[RPBE ΔSCF on r²SCAN+rVV10 geometries] (110) surface of molybdenum with a 2×1 superstructure of oxygen in threefold hollows at half-monolayer coverage, Hf atom (in C12H27HfO3; bonded to 3 O, and to 2 O of the surface) of reacted Hf(OtBu)4 (split into C12H27HfO3 (on O) and C4H9O (on Mo)), coverage 0.55 × 10¹⁴ cm⁻² (remark: not checked against measurements; other products may be lower; less sure for a transition metal in a compound): core-level Hf 4f7/2 binding-energy shift (relative to Hf bonded to 4 O in gaseous Hf(OtBu)4, after adding the adsorbate-free surface's work function) = -0.10 eV
[r²SCAN ΔSCF on r²SCAN+rVV10 geometries] a-SiO2 terminated by OSi(CH3)3 (2.1 nm⁻²) and OH (2.1 nm⁻²), Hf atom (in C4H13HfO4; bonded to 4 O, and to 2 O of the surface) of reacted Hf(OMe)4 (turned into C4H13HfO4 (with H from the slab, on O)), coverage 0.69 × 10¹⁴ cm⁻² (remark: not checked against measurements; one small patch, and a learned potential made the glass; the surface is metastable, as it has a lower form; other products may be lower; less sure for a transition metal in a compound): core-level hafnium 4f7/2 binding-energy shift relative to Hf bonded to 4 O in gaseous Hf(OMe)4 = -0.74 eV, initial-state part of the Hf 4f7/2 shift (relative to Hf bonded to 4 O in gaseous Hf(OMe)4) = 0.08 eV, final-state (screening) part of the Hf 4f7/2 shift (relative to Hf bonded to 4 O in gaseous Hf(OMe)4) = -0.82 eV
[HSE06 ΔSCF on r²SCAN+rVV10 geometries] pristine monoclinic HfO2(001), surface Hf atom (bonded to 4 O, and to O and C of the adsorbate; 0.7 Å below the adsorbate-free surface's top heavy atom) beside reacted AlMe2(OiPr) (split into C4H10AlO (on Hf and O) and CH3 (on Hf)), coverage 0.95 × 10¹⁴ cm⁻² (remark: its lab check passed, but had no case like this; the surface is metastable, as it has a lower form; other products may be lower; less sure for a transition metal in a compound): ΔE_B(Hf 4f7/2) relative to the substrate line = 0.04 eV
[HSE06 ΔSCF on r²SCAN+rVV10 geometries] fluorinated β-Ga2O3(010) with 2.9 terminal F and 8.7 μ-F per nm², Hf atom (in Cl3Hf; bonded to 3 Cl, and to 3 F of the surface) of reacted HfCl4 (split into Cl3Hf (on F and Ga) and Cl (on Ga)), coverage 0.73 × 10¹⁴ cm⁻² (remark: not checked against measurements; the surface is metastable, as it has a lower form; other products may be lower; less sure for a transition metal in a compound): ΔBE(Hf 4f7/2) vs. gas-phase HfCl4 (reference Hf bonded to 4 Cl) = 0.03 eV
[RPBE ΔSCF on r²SCAN+rVV10 geometries] bare NiSi(010), in the setting Pnma, whose b is the shortest axis, Hf atom (bonded to 4 I, and to 3 Si and 4 Ni of the surface) of intact adsorbed HfI4, coverage 0.89 per nm² (remark: not checked against measurements; the thin slab distorts; the surface is metastable, as it has a lower form; partly dissociated, with a bond stretched by over 18%; at best metastable, as a reacted form is lower; less sure for a transition metal in a compound): Hf 4f7/2 BE shift from Hf with 4 bonded I neighbors in HfI4 vapor (WF of the adsorbate-free surface added) = -3.06 eV
[RPBE ΔSCF on r²SCAN+rVV10 geometries] (111) surface of TiN with a full NH overlayer where the next nitrogen layer would lie, Hf atom (bonded to 4 O, and to 3 N of the surface) of intact adsorbed Hf(OMe)4, coverage 1.08 × 10¹⁴ cm⁻² (remark: not checked against measurements; an idealized termination; less sure for a transition metal in a compound): core-level Hf 4f7/2 binding-energy shift (relative to Hf bonded to 4 O in gaseous Hf(OMe)4, after adding the adsorbate-free surface's work function) = -3.20 eV
[PBEsol ΔSCF on r²SCAN+rVV10 geometries] hydroxylated bixbyite In2O3(111) substrate with 3.4 × 10¹⁴ bridging OH groups/cm², Hf atom (in C8H25HfN4; bonded to 4 N, and to 2 O of the surface) of reacted Hf(NMe2)4 (turned into C8H25HfN4 (with H from the slab, on In and O)), coverage 0.56 × 10¹⁴ cm⁻² (remark: not checked against measurements; other products may be lower; less sure for a transition metal in a compound): Hf 4f7/2 core-level binding energy shift relative to hafnium bonded to 4 nitrogen atoms in gas-phase tetrakis(dimethylamido)hafnium = -0.20 eV
[PBEsol ΔSCF on r²SCAN+rVV10 geometries] Ru(0001), with a full layer of H in fcc hollows, Hf atom (in a molecule with no bond to the surface; bonded to 4 O) of intact adsorbed Hf(OMe)4, coverage 0.99 per nm² (remark: not checked against measurements; the hole is probably overscreened in this small cell; less sure for a transition metal in a compound): core-level Hf 4f7/2 binding-energy shift (relative to Hf bonded to 4 O in gaseous Hf(OMe)4, after adding the adsorbate-free surface's work function) = -0.39 eV
[r²SCAN ΔSCF on r²SCAN+rVV10 geometries] β-Si3N4(0001) surface with 6.0 NH2 and 6.0 NH groups per nm², Hf atom (in Cl5H5HfN3Si2; bonded to 3 N, and to 4 N of the surface) of the adsorbed product of the step Hf-N-H* + Si2Cl6 → Hf-N-Si(SiCl3)Cl2* + HCl (earlier: HfCl4 binds at N-H and loses Cl as HCl, then NH3 replaces the grafted group's Cl with NH2, releasing HCl (three times); SiCl3 = trichlorosilyl), coverage 0.67 × 10¹⁴ cm⁻² (remark: not checked against measurements; the product may have lower forms; less sure for a transition metal in a compound): ΔBE(Hf 4f7/2) vs. gas-phase HfCl4 (reference Hf bonded to 4 Cl) = -4.82 eV, ΔBE_initial(Hf 4f7/2) vs. Hf bonded to 4 Cl in HfCl4(g) = -3.53 eV, final-state contribution to the Hf 4f7/2 core-level shift relative to Hf bonded to 4 Cl in gas-phase HfCl4 = -1.29 eV